First-principles data

| Compound | Case | Functional | Remark | BE(Ir 4f7/2) relative to the Fermi edge with single-line experimental calibration [eV] | Ir 4f7/2 BE shift from the substrate signal [eV] | Ir 4f7/2 XPS shift due to initial-state effects, measured from the substrate's own peak [eV] | Final-state term of ΔEB(Ir 4f7/2) relative to the substrate peak [eV] |
|---|---|---|---|---|---|---|---|
| Ir(111), with a quarter layer of O in fcc hollows (2×2) | surface Ir atom (bonded to O and 9 Ir, and to Sn of the adsorbate; 1.1 Å below the adsorbate-free surface's top heavy atom) beside intact adsorbed SnCl4, coverage 0.98 per nm² | r2SCAN ΔSCF on r2SCAN+rVV10 geometries | its lab check passed, but had no case like this; at best metastable, as a reacted form is lower | 60.82 | 0.01 | -0.16 | 0.17 |